{"compound": "trigonal Nb2Ta4Mo3", "space_group": "P-3m1, #164", "method": "PBEsol", "N(E) within ~0.2 eV of E_F [states/eV per atom]": 0.872}
{"compound": "rhombohedral NbW2B6", "space_group": "R-3m, #166", "method": "r2SCAN", "N(E) within ~0.2 eV of E_F [states/eV per atom]": 0.304}
{"compound": "tetragonal CaAg6Sn2", "space_group": "P4/mmm, #123", "method": "PBEsol", "N(E) within ~0.2 eV of E_F [states/eV per atom]": 0.301, "G_Hill [GPa]": 20.17, "Hill Young's modulus E_H [GPa]": 55.62, "c11 [GPa]": 115.7, "c12 [GPa]": 31.89, "c13 [GPa]": 73.66}
{"compound": "tetragonal LaAg6Si2", "space_group": "P4/mmm, #123", "method": "SCAN+rVV10", "N(E) within ~0.2 eV of E_F [states/eV per atom]": 0.381}
{"compound": "Ti2Al3", "space_group": "I4/mmm", "method": "PBEsol", "N(E) within ~0.2 eV of E_F [states/eV per atom]": 0.706, "G_Hill [GPa]": 48.83, "Hill Young's modulus E_H [GPa]": 127.7, "c11 [GPa]": 209.7, "c12 [GPa]": 44.69, "c13 [GPa]": 82.98}
{"compound": "ZnSc2O", "space_group": "R-3m", "method": "PBEsol", "N(E) within ~0.2 eV of E_F [states/eV per atom]": 0.613, "⟨v_F⟩ [10⁵ m/s]": 3.141, "G_Hill [GPa]": 62.10, "Hill Young's modulus E_H [GPa]": 156.4, "c11 [GPa]": 208.3, "c12 [GPa]": 53.37}
{"compound": "L12 Fe3Pt", "method": "v2-sregTM", "remark": "doubtful: the cells may differ in a second way, such as a distortion that only some of them made, so their differences needn't come from the stated change", "N(E) within ~0.2 eV of E_F [states/eV per atom]": 1.087}
{"compound": "orthorhombic V2Ir5Mn", "space_group": "Amm2, #38", "system": "same cell size and shape as Ta2Ir5Mn", "method": "PBEsol", "N(E) within ~0.2 eV of E_F [states/eV per atom]": 0.711, "degree of spin polarisation around E_F [%]": -26.37, "highest spin magnetic moment among all atomic sites [μ_B]": 2.469}
{"compound": "InGa2AlP2N2", "space_group": "P2", "method": "r2SCAN", "N(E) within ~0.2 eV of E_F [states/eV per atom]": 0.048}
{"compound": "beta-MoGe2", "space_group": "I4/mmm", "system": "+2.4% biaxial strain in the (100) plane", "method": "GW (G0W0@PBEsol)", "N(E) within ~0.2 eV of E_F [states/eV per atom]": 0.297, "⟨v_F⟩ [10⁵ m/s]": 4.411}
{"compound": "monoclinic FePtNi4", "space_group": "C2/m, #12", "system": "applied [001]–[010] shear of +5.4%", "method": "r2SCAN", "N(E) within ~0.2 eV of E_F [states/eV per atom]": 0.647, "degree of spin polarisation around E_F [%]": -56.34, "highest spin magnetic moment among all atomic sites [μ_B]": 3.144}
{"compound": "Ni7Sn", "space_group": "Fm-3m", "system": "at 4.5 GPa", "method": "PBEsol", "N(E) within ~0.2 eV of E_F [states/eV per atom]": 1.401, "degree of spin polarisation around E_F [%]": -57.65, "highest spin magnetic moment among all atomic sites [μ_B]": 0.520}
{"compound": "tetragonal Pt5AgSi", "space_group": "P4/mmm, #123", "method": "PBEsol", "N(E) within ~0.2 eV of E_F [states/eV per atom]": 0.749, "G_Hill [GPa]": 69.50, "Hill Young's modulus E_H [GPa]": 189.5, "c11 [GPa]": 300.7, "c12 [GPa]": 220.5, "c13 [GPa]": 184.2}
{"compound": "Pd2PtC2", "space_group": "C2", "system": "-4.5% biaxial strain in the (010) plane, other dimensions held", "method": "PBEsol", "N(E) within ~0.2 eV of E_F [states/eV per atom]": 0.376, "ΔE vs. the undeformed cell [meV/atom]": 82.27, "average in-plane stress (σ_xx + σ_yy)/2 (tensile > 0) [GPa]": -26.95}
{"compound": "tetragonal In2NBi", "space_group": "P4/nmm, #129", "method": "PBEsol+SOC", "N(E) within ~0.2 eV of E_F [states/eV per atom]": 0.451}
{"compound": "rhombohedral Sr2TiBiSe6", "space_group": "R-3, #148", "method": "r2SCAN-L", "remark": "doubtful: the average over energy may be far from the value at the Fermi level itself, and can even change the other way", "N(E) within ~0.2 eV of E_F [states/eV per atom]": 0.661}
{"compound": "L12 NbRu3", "space_group": "Pm-3m", "system": "-1.2% uniaxial strain along [110]", "method": "r2SCAN", "N(E) within ~0.2 eV of E_F [states/eV per atom]": 1.066, "⟨v_F⟩ [10⁵ m/s]": 5.004, "uniaxial stress (+ tensile, − compressive) [GPa]": -4.261}
{"compound": "hexagonal ZnPbGe4N2", "space_group": "P-6m2, #187", "method": "r2SCAN+rVV10", "N(E) within ~0.2 eV of E_F [states/eV per atom]": 0.365}
{"compound": "MoZn", "space_group": "I4/mmm", "system": "+1% biaxial strain in the (100) plane", "method": "r2SCAN+rVV10", "N(E) within ~0.2 eV of E_F [states/eV per atom]": 0.337, "ΔE vs. the undeformed cell [meV/atom]": 2.967, "average in-plane stress (σ_xx + σ_yy)/2 (tensile > 0) [GPa]": 3.189}
{"compound": "Pd4Cu3Sn2", "space_group": "C2/m", "method": "vdW-DF-cx", "N(E) within ~0.2 eV of E_F [states/eV per atom]": 0.280}
{"compound": "tetragonal SrMg6Al2", "space_group": "P4/mmm, #123", "system": "+0.75% (001) biaxial strain", "method": "PBEsol", "N(E) within ~0.2 eV of E_F [states/eV per atom]": 0.394, "ΔE vs. the undeformed cell [meV/atom]": 0.445, "average in-plane stress (σ_xx + σ_yy)/2 (tensile > 0) [GPa]": 0.428}
{"compound": "trigonal NbV5", "space_group": "P-3m1, #164", "system": "uniaxially strained by -1% along [0001]", "method": "PBEsol", "N(E) within ~0.2 eV of E_F [states/eV per atom]": 1.584, "ΔE vs. the undeformed cell [meV/atom]": 0.225, "uniaxial stress (+ tensile, − compressive) [GPa]": -0.829}
{"compound": "rhombohedral Rb2KHg3Bi2", "space_group": "R-3m, #166", "method": "WC", "N(E) within ~0.2 eV of E_F [states/eV per atom]": 0.752}
{"compound": "tetragonal CaSc2Pt3", "space_group": "P4/mmm, #123", "method": "AM05", "N(E) within ~0.2 eV of E_F [states/eV per atom]": 0.551}